Calculated properties

Compound & Symmetry & System & Functional & Remark & Result \\
\hline
monoclinic MgZn2HgSTe3 & Pm, no. 6 & - & DFT (PBEsol) & - & transverse speed of sound in a polycrystal 1.800 km/s; elastic Debye temperature 197.1 K \\
monoclinic VSi2O6 & C2/c, no. 15 & (0 0 1) face, 10.0 Å film & HSE06 hybrid DFT & doubtful: the run may have ended in a false, metastable or unconverged electronic or spin state & work function 6.47 eV \\
orthorhombic Zn3SSeTe & Imm2, no. 44 & (1 0 0) face, 8.1 Å film & r2SCAN meta-GGA & - & electron affinity 3.53 eV \\
rocksalt InAs & - & - & r²SCAN+SOC & - & density of states within about 0.4 eV of the Fermi level 0.523 states/eV per atom \\
CsMg3CdAs3 & Pmm2 & neutral As-on-Mg antisite (site 1 of 3), 32-atom cell, from the pure elements & HSE06 hybrid DFT & doubtful: it includes the strain energy of another functional's geometry & formation energy 2.57 eV \\
CdAs2 & P21/c & (001) surface, 8.2 Å film & HSE06 hybrid DFT & doubtful: the cells may differ in a second way, such as a distortion that only some of them made, so their differences needn't come from the stated change & theoretical smallest direct gap 1.051 eV \\
tetragonal Hf5CuZn4 & P4/mmm, no. 123 & - & MACE-MPA-0 (machine-learned potential) & - & lowest optical phonon at the zone centre (negative if imaginary) 49.40 cm⁻¹ \\
tetragonal Pt3AgGa2 & P4/mmm, no. 123 & - & DFT (PBEsol) & - & volume 14.9 Å³/atom \\
LaIrGeN & - & (100) film, about 10 Å thick (on the ordered crystal's own axes) & HSE06 hybrid DFT & - & theoretical band gap 0.00 eV \\
orthorhombic Zr2CrN3 & Immm, no. 71 & (0 1 0) face, 4.5 Å film & DFT (PBEsol) & - & density of states within about 0.2 eV of the Fermi level 0.352 states/eV per atom; spin polarisation near the Fermi level 4.44 %; largest spin moment on one atom 2.469 μB \\
tetragonal LaNiGa3 & I4mm, no. 107 & Al_Ga (6-fold site), 1 in 15 & r2SCAN meta-GGA & - & lattice constant a 4.279 Å; lattice constant c 10.24 Å; mean distance from the doped site to its 2 nearest neighbours 2.401 Å; change in volume per atom 0.069 % \\
tetragonal NaLiTe & P4/nmm, no. 129 & (1 0 0) face, 9.0 Å film & DFT (PBEsol) & - & ionization energy 4.50 eV \\